DFT results

Compound, Symmetry, Functional, σ_abs/V for a small spherical nanoparticle in water at λ = 400–700 nm [μm²/μm³], σ_abs/V for a small spherical nanoparticle in water at λ = 700–1350 nm [μm²/μm³]
Ta3Nb2Ir, Cmmm, r²SCAN, 12, 3.6